[HSE06 on r2SCAN+rVV10 geometries] HfO2 (monoclinic, P21/c) with anion-site fractions of 3.12% N and 3.12% H, stress-free, Hf32O60N2H2 cell (remark: not checked against measurements): highest filled level relative to the polar Pca21 phase's (aligned at the anions) = 0.02 eV, lowest empty level relative to the polar Pca21 phase's (aligned at the anions) = -0.21 eV
[ωB97M-V/SMD//B3LYP-D4] formation of Si(OH)4 and SiH2(SiH3)2 from H2O and Si(OH)3(SiH(SiH3)2) in an aqueous medium, undissociated molecules at 1 mol/L in pure water, no explicit solvent (remark: checked against only a few measurements): Gibbs energy of reaction at 25 °C = -120.3 kJ/mol, electronic energy of reaction = -100.6 kJ/mol
[PBEsol (partly with r2SCAN force constants) + T-matrix and Boltzmann transport] cubic ZnSe, H dopant on a Se site, charge +1, H relaxed off the site, no free-carrier scattering, 1e20 defects/cm³ (remark: the same calculation in r2SCAN missed its lab check on dopants that give free carriers; the defect's scattering is probably a little low): lattice thermal conductivity at 300 K (with only the defect's force-constant change) = 9.10 W/(m K)
[r2SCAN+rVV10] α-cristobalite SiO2(101) with 4.9 single silanols per nm², reaction O-Al(NMe2)2* + NH3 → O-Al(NH2)(NMe2)* + HNMe2 (co-reactant's ligand exchange; following O-H* + Al(NMe2)3 → O-Al(NMe2)2* + HNMe2; the grafted Al is bonded to one O and one OH of the surface), 1.63 nm² cell (remark: the saddle covers only a later part of the step): change in the cell's outward dipole (at the transition state, from the surface before the step) = 0.58 e Å
[r2SCAN+rVV10] Sr-substituted polar orthorhombic ZrO2 with Sr on 3.12% of cation sites, having compensating vacancies on 1.56% and uncompensated vacancies on 3.12% of its O sites, stress-free, one quasi-random Zr31SrO61 cell: mean Born effective charge of Sr = 2.81 e, mean Born effective charge of Zr = 5.25 e, mean Born effective charge of O = -2.71 e
[ωB97M-V/SMD//B3LYP-D4] Si(CH2SiH3)(OH)2-NHSiH3 (SiCN cluster model), second transition state of Si-N bond cleavage by OH⁻ with N(CH3)4⁺ in aqueous solution, 3 further explicit waters, etchant at 1 mol/L, its parts already together, associative path; at this point: H transfer: Si-N Wiberg bond order (bond to the leaving group) = 0.47, intrinsic atomic orbital charge on the central Si = 1.74 e, intrinsic atomic orbital charge on the leaving N = -1.04 e
[DFT (r2SCAN)] cubic ZnS (F-43m) with In on 6.25% of the Zn sites (1.6×10²¹ cm⁻³), periodic array of neutral dopants, at the undoped r2SCAN lattice, site symmetry -43m (remark: not checked against measurements): mean nearest-neighbor distance of In = 2.599 Å, displacement of In from the lattice site = 0.00 Å, magnetic moment per dopant = 0.93 μB, mean nearest-neighbor distance of the replaced atom in the undoped host = 2.334 Å
[r2SCAN+rVV10] isolated slab with 8 metal-atom layers built from bulk ferroelectric Pca21 HfO2 in the (101) orientation, polar axis c, with 4 H2O taken up on each face per 36 Å² cell (remark: not checked against measurements; includes the effect of the field from its faces' net charge; it may have no barrier to the lower form; only metastable): magnitude of the shear excess stress per face along the cell's 5.01 Å edge = 0.82 N/m
[harmonic transition-state theory on r2SCAN+rVV10//rev-vdW-DF2] surface reaction CH3CH2I_ads → C2H5_ads + I_ads on Ru(0001) with 2.0 × 10¹⁴ cm⁻² of preadsorbed CH2CHCHCH2, 1.02 nm² cell (remark: the same calculation in rev-vdW-DF2 missed its lab check on clean surfaces' barriers; the barrier may be too low, as DFT didn't follow the whole path; any barrier to entering the layer is left out): log10 of the reaction probability per collision from the gas (300 °C, if the layer doesn't block it) = 0.0
[r2SCAN ΔSCF on r2SCAN+rVV10 geometries] bare m-ZrO2(-111) surface, surface Zr atom (bonded to 6 O, and to Si of the adsorbate; 1.1 Å below the adsorbate-free surface's top heavy atom) beside the adsorbed product of the step SiCl3* → SiCl2* + Cl* (earlier: Si2Cl6 dissociates at its bond to SiCl3; SiCl3 = trichlorosilyl), coverage 0.75 per nm² (remark: its lab check passed, but had no case like this; the product may have lower forms; less sure for a transition metal in a compound): core-level Zr 3d5/2 binding-energy shift (relative to the substrate's own line) = -0.46 eV, initial-state part of the Zr 3d5/2 shift (relative to the substrate's own line) = -0.31 eV, final-state (screening) part of the Zr 3d5/2 shift (relative to the substrate's own line) = -0.15 eV
[r2SCAN+rVV10] bare Cu(100) surface, C atom (in C5O5W; bonded to O and W, and to Cu of the surface; one of 4 alike) of reacted W(CO)6 (split into C5O5W (on Cu) and CO (on Cu)), coverage 0.99 per nm² (remark: other products may be lower): bond length C-O = 1.16 Å, bond length C-W = 2.06 Å, bond length C-Cu (to the surface) = 2.28 Å, height above the adsorbate-free surface's top heavy atom = 2.4 Å
[r2SCAN on r2SCAN+rVV10 geometries] clean InAs(110) surface, C atom (in C2H5; bonded to 3 H and C) of the adsorbed product of the step ZnEt2 → ZnEt* + Et*, coverage 0.64 per nm² (remark: the product may have lower forms): Bader charge of C (ground state) = 0.04 e, Bader charge of C (with the core hole, counting its charge) = -1.08 e, adsorbate's gain of Bader electrons with the core hole (which overstates the charge transfer) = 0.24
[DFT (r2SCAN)] a-Ga-Zn-O (cation ratio Ga:Zn = 1:1), O atom (bonded to 2 Ga and 1 Zn; 3.38 Å from the defect) at an O vacancy (charge +2; the missing O was bonded to 1 Ga and 3 Zn; nearest metals Ga at 2.1 Å, Zn at 2.2 Å, Zn at 2.3 Å, Zn at 2.4 Å and Zn at 3.7 Å) (remark: not checked against measurements; a learned potential made the glass; without the cell's charged background, about 0.2 eV higher per unit of positive charge; with the core hole its sign may differ): initial-state O 1s binding-energy shift (relative to its element's mean in the defect-free film) = 0.68 eV, initial-state O 1s binding-energy shift (relative to the same atom without the defect) = 0.34 eV
[DFT (r2SCAN)] a-In-Zn-O (cation ratio In:Zn = 1:1), O atom (bonded to 1 In and 2 Zn; 3.98 Å from the defect) at an O vacancy (charge +2; the missing O was bonded to 1 In and 2 Zn; nearest metals Zn at 2.0 Å, In at 2.1 Å, Zn at 2.4 Å, Zn at 3.4 Å and Zn at 3.4 Å) (remark: not checked against measurements; a learned potential made the glass; includes a lasting rearrangement of the glass; without the cell's charged background, about 0.2 eV higher per unit of positive charge; with the core hole its sign may differ): initial-state O 1s binding-energy shift (relative to its element's mean in the defect-free film) = -0.11 eV, initial-state O 1s binding-energy shift (relative to the same atom without the defect) = 0.04 eV
[LC-ωPBE-D3(BJ)/SMD//B3LYP-D4] the aqueous cleavage of the Si-O bond of SiF3-OSn(OH)3 (a cluster model of a silicate of Sn) by HF with H3O⁺, 3 further explicit waters, etchant at 1 mol/L, its parts already together, associative path (remark: this method missed its lab check; the change with temperature is unreliable; the metal has fewer neighbors than in many solids, so may react far more easily than its film; the metal may hold too few waters; forms with a further bridge, which can be much lower, were left out): log10 of the Eyring rate per bond in s⁻¹ (80 °C, 1 mol/L of preassociated etchant) = 7.7
[RPBE//r2SCAN+rVV10] otherwise clean GaN(10-10), reaction N2H4(g) + Cl* → N2H3* + HCl(g) (exchange with a surface group; the molecule's H atom bonds to the surface group's Cl atom, and the rest of the molecule stays on the surface) at a surface Ga atom, a neighbouring N bears H, 1.32 nm² cell (remark: not checked against measurements): adsorption energy before reaction (negative if bound) = -1.39 eV, reaction energy (from the separated reactants to the separated products) = 0.70 eV
[DFT (r2SCAN)] amorphous In-Ga oxide (In:Ga = 1:1), O atom (bonded to 2 In and 1 Ga; 3.90 Å from the defect) at an O vacancy holding one H (charge -1; as H on metal; the missing O was bonded to 2 In and 2 Ga; nearest metals Ga at 2.3 Å, In at 2.3 Å, Ga at 2.5 Å, In at 2.7 Å and Ga at 2.8 Å) (remark: not checked against measurements; a learned potential made the glass; it may ionize in a larger cell; metals trap two of the electrons, and in HSE06 such forms are almost never as stable as charge +1; without the cell's charged background, about 0.2 eV higher per unit of positive charge; with the core hole its sign may differ): initial-state O 1s binding-energy shift (relative to its element's mean in the defect-free film) = 0.26 eV, initial-state O 1s binding-energy shift (relative to the same atom without the defect) = 0.01 eV
[LAK on r2SCAN geometries] In-Ga-Zn oxide (amorphous, 3:2:1 metal atomic ratio), O atom (bonded to 2 In, 1 Ga and 1 Zn at 1.86 to 2.27 Å), defect-free, quenched sample 8 (remark: such values missed their lab check; a learned potential made the glass; the sign means little, as η is near 1): quadrupole coupling C_Q of ¹⁷O = -1.94 MHz
[r2SCAN-D4/SMD//B3LYP-D4] aqueous cleavage of the Si-O bond of SiF-O at a bridgehead of the cage Si(OSiH2O)3SiH (a cluster model of SiO2) by F⁻, 3 further explicit waters, etchant at 1 mol/L, an alternative to the lowest path found, associative path (remark: this method missed its lab check): Gibbs energy barrier at 25 °C (largest rise from the reactants or any minimum reached first) = 39.6 kJ/mol
[DFT (PBEsol)] amorphous InGaZnO4 with 6.9 OH per nm², band of the rock of CH3 bonded to C (mixed with the C-C stretch of CH3 bonded to C; the highest in wavenumber of 3 such; one mode per cell) at the reacting site before the step O-H* + O-SiH2(NHtBu)* → (O)2SiH2* + tBuNH2 (earlier: SiH2(NHtBu)2 binds at O-H and loses NHtBu as tBuNH2), 1.2 nm² cell (remark: not checked against measurements; one small patch, and a learned potential made the glass): infrared intensity (per cell, field normal to the surface) = 0.1 km/mol
[HSE06 on r2SCAN geometries] amorphous In-Zn oxide (In:Zn = 1:2), O atom (bonded to 3 In and 1 Zn; 3.78 Å from the defect) at an O vacancy holding one H (charge -1; as H on metal; the missing O was bonded to 3 In and 1 Zn; nearest metals In at 2.2 Å, In at 2.2 Å, Zn at 2.3 Å, In at 2.3 Å and In at 3.1 Å) (remark: such values missed their lab check; a learned potential made the glass; it may ionize in a larger cell; metals trap two of the electrons, and in HSE06 such forms are almost never as stable as charge +1): quadrupole coupling C_Q of ¹⁷O = 3.70 MHz
[optB88-vdW on rev-vdW-DF2 geometries] bare Al(111), ordered monolayer of the phosphonic acid C4H11O3P (R-PO(OH)2 → RPO3H* + ½ H2, R = butyl) (remark: not checked against measurements; a thicker slab binds a little more weakly; a small difference, which magnifies errors): reaction energy per added molecule (on going from 3.63 to 4.15 per nm², negative if favourable) = -3.2 eV, reaction energy per added molecule (on going from 4.15 to 4.84 per nm², negative if favourable) = -2.4 eV
[r2SCAN+rVV10] free-standing Hf0.5Zr0.5O2 slab (parent phase: monoclinic P21/c, orientation: (110), cation layers: 8), Hf and Zr in alternate planes, with 3 NH3 taken up on each face per 38 Å² cell (remark: not checked against measurements): surface energy (mean of both faces, relative to the crystal and free NH3 at 0 K) = 0.34 J/m2, energy relative to the bulk monoclinic (P21/c) phase and free NH3 at 0 K = 103.1 meV per cation, energy of the crystal that it was cut from relative to the bulk monoclinic (P21/c) phase = 0.4 meV per cation, energy change from the bare film (per NH3 taken up, negative if favorable) = -1.160 eV
[CCSD(T)//ωB97X-D3(BJ)] the gas-phase protolysis Ta(CH3)Cl2F2 + HF → TaCl2F3 + CH4 (remark: the same calculation in ωB97M-V missed its lab check on transition metals' reaction enthalpies): reaction enthalpy at 298 K = -157.2 kJ/mol